Calculated properties

Calculations on YTiCu5Pd in Pmm2 with DFT (LDA) (remark: doubtful: it includes the strain energy of another functional's geometry) yield an energy relative to the composition-weighted average of YTiPd6 and YTiCu6 in their Pmm2 forms of -16.43 meV/atom.
With DFT-r2SCAN, we obtain for YTiCu3Pd3 in Pm, No. 6 (remark: doubtful: the cell and its end members may not have kept one structure) an energy relative to the composition-weighted average of YTiPd6 and YTiCu6 in their Pmm2 forms of -25.45 meV/atom.